First-principles data

- Zr₂CuGe₄ (space group Cmcm), (001) surface plane, thickness t = 7.5 Å: GGA-PBEsol mean nearest-neighbour (NN) spacing 2.564 Å, slab thickness between the outermost nuclei 5.909 Å, closest atom–atom distance 2.326 Å